According to DFT-PBEsol, fcc Cu bicrystal with an asymmetric 52.2° Σ75 boundary (3 -4 0)∥(2 -11 10) and interstitial H at the boundary (position 48 in the MLIP stability order of 151 sites (most stable = 1), coverage of 1.04 solute atoms per nm²) (remark: not checked against measurements) has a segregation energy from its most stable site in bulk Cu (negative if bound) of -0.07 eV.